Q: What does PET-OMat-S+D3(BJ) (machine-learned potential) give for In2TeSe in P3m1?
A: The lowest ω_opt(Γ) (< 0 if imaginary) is 19.62 cm-1.

Q: What does DFT-r2SCAN give for GaAl6NAs6 in Cm (-1.2% strain applied along the [100] axis)?
A: The mh* (harmonic average over directions) is 0.380 m0, the strain energy per atom is 0.776 meV/atom and the applied uniaxial stress (σ > 0 for tension) is -0.984 GPa.

Task: estimate the r²SCAN-L result for CoNi5 in P4/mmm (biaxial ε∥ = +0.5%, (001) plane).
Answer: density of states within about 0.2 eV of the Fermi energy 1.232 states/eV per atom, spin polarization near EF -75.25 % and maximum site-projected spin moment 1.737 μ_B

Q: What does PET-OMat-S (machine-learned potential) give for La2OsFeSi4 in Amm2?
A: The lowest ω_opt(Γ) (< 0 if imaginary) is 100.5 cm-1.

Q: What does MS1 give for LiLuNiGe in F-43m?
A: The mean atomic volume is 14.5 Å³/atom.

Q: What does DFT-r2SCAN give for ScRhSnAl4 in P4/mmm (constrained to the ScRhGaAl4 lattice)?
A: The bulk modulus K is 136 GPa.

Task: estimate the DFT-PBEsol result for Sc6IrCo5 in Cmmm.
Answer: density of states within about 0.4 eV of the Fermi energy 0.512 states/eV per atom, spin polarization near EF 4.93 %, Voigt–Reuss–Hill shear modulus 60.73 GPa, VRH Young's modulus 158.6 GPa, maximum site-projected spin moment 0.160 μ_B and Voigt-Reuss-Hill Poisson ratio ν_VRH 0.305

Q: What does DFT-HSE06 give for PdGeF6 in R-3m?
A: The theoretical band-gap energy is 2.95 eV.

Task: estimate the DFT-PBEsol result for Cd3PtAu2 in P4/mmm.
Answer: theoretical band-gap energy 0.00 eV

Task: estimate the DFT (LDA) result for TaNb2VN4 in Pmm2 (biaxial ε∥ = +2%, (001) plane).
Answer: theoretical band-gap energy 0.00 eV

Q: What does DFT-PBEsol give for Co5Ag3 in Pmm2?
A: The mean atomic volume is 12.9 Å³/atom.

Task: estimate the rVV10+U result for PuO in R-3m.
Answer: maximum site-projected spin moment 4.442 μ_B

Task: estimate the r²SCAN+D3(BJ)-ATM result for SnH2Br2 in C2/c.
Answer: mean atomic volume 23.3 Å³/atom

Q: What does DFT-r2SCAN give for VCrPt6 in P4/mmm?
A: The formation energy from the elements is -0.45 eV per atom.

Q: What does DFT-r2SCAN give for Mn2Al in I4/mmm (-1% biaxial strain in the (110) plane)?
A: The mean atomic volume is 11.1 Å³/atom.

Q: What does DFT-r2SCAN give for Rh4NiCu5 in P3m1 (biaxial ε∥ = -1%, (0001) plane)?
A: The total magnetic moment per atom is 0.15 μB/atom.

Q: What does BLYP give for Pb5S2SeTe2 in I4mm (biaxial ε∥ = +1.6%, (110) plane)?
A: The mh* (harmonic average over directions) is 0.350 m0.

Q: What does DFT-PBEsol give for CrPt7 in I4/mmm (+1.5% strain applied along the [001] axis)?
A: The mean atomic volume is 14.7 Å³/atom.

Q: What does DFT-PBEsol give for KTlCdSnSe4 in I222?
A: The elastic Debye temperature θD is 167.1 K.

Task: estimate the DFT-HSE06 result for Mn4Pt2LiCu in C222.
Answer: density of states within about 0.2 eV of the Fermi energy 0.334 states/eV per atom, spin polarization near EF -4.95 % and maximum site-projected spin moment 4.455 μ_B

Task: estimate the EAM (force field) result for Ta3Co4Al in P4/mmm.
Answer: bulk modulus K 165 GPa

Task: estimate the WC result for Sn7Si2C3 in P3m1.
Answer: density of states within about 0.4 eV of the Fermi energy 0.377 states/eV per atom

Q: What does DFT-r2SCAN give for InGaZnO4 in R3m (+3% biaxial strain in the (11-20) plane, other dimensions held) (remark: doubtful: two programs disagree under PBEsol)?
A: The strain energy per atom is 23.95 meV/atom.

Q: What does DFT-PBEsol give for CoPt2Pd5 in I4/mmm (ferromagnetic (101) planes stacked antiferromagnetically)?
A: The mean atomic volume is 14.2 Å³/atom.

Q: What does DFT-r2SCAN give for La2FePdGe4 in Amm2 (ferromagnetic (100) planes stacked antiferromagnetically)?
A: The ρ is 7.334 g/cm³ and the average nearest-neighbor distance ⟨dNN⟩ is 2.643 angstrom.

Q: What does HSE06+D3 give for C34H16 in P2_1/c (biaxial ε∥ = -0.75%, (001) plane)?
A: The theoretical minimum direct band gap is 2.037 eV and the mh* (harmonic average over directions) is 2.797 m0.

Task: estimate the PET-OMat-S (machine-learned potential) result for SrLi2Pt in Cmcm.
Answer: mean atomic volume 22.9 Å³/atom

Q: What does DD-r²SCANH+SOC give for C5H4Br2OS2 in C2/c?
A: The theoretical minimum direct band gap is 4.673 eV.

Q: What does DFT (LDA) give for C6H2F4O2 in P2_1/c (biaxial ε∥ = +3%, (010) plane)?
A: The theoretical band-gap energy is 3.19 eV.

Q: What does DFT-PBEsol give for PbGe3Te4 in Pm (remark: doubtful: the cells may differ in a second way, such as a distortion that only some of them made, so their differences needn't come from the stated change)?
A: The absorption edge at α = 10 μm⁻¹ is 0.874 eV, the 589 nm reflectivity is 67.56 %, the real part of the complex refractive index at 589 nm is 4.448, the k (589 nm) is 5.017, the real part of the complex refractive index at 193 nm is 1.017 and the k (193 nm) is 1.914.

Task: estimate the DFT-PBEsol result for Pr2O2S in P-3m1 (+1.5% biaxial strain in the (11-20) plane, other dimensions held).
Answer: total magnetic moment per atom 0.80 μB/atom

Task: estimate the DSH result for PbTa2O2F8 in P-1 (constrained to the PbV2O2F8 lattice).
Answer: theoretical band-gap energy 7.80 eV